DFT results

[DFT (r2SCAN)] S2 Se1 Te1 Zn4 (I-4): hole mass (harmonic mean over directions) = 0.386 m_e
[hybrid DFT (HSE06)] CuCdGaS3 (Cm) (remark: doubtful): hole mass (harmonic mean over directions) = 0.487 m_e
[DFT (LDA)] Cd2 Mg1 Te4 Zn1 (R3m): hole mass (harmonic mean over directions) = 0.204 m_e
[DFT (r2SCAN)] S2 Te1 Zn3 (R3m): hole mass (harmonic mean over directions) = 0.311 m_e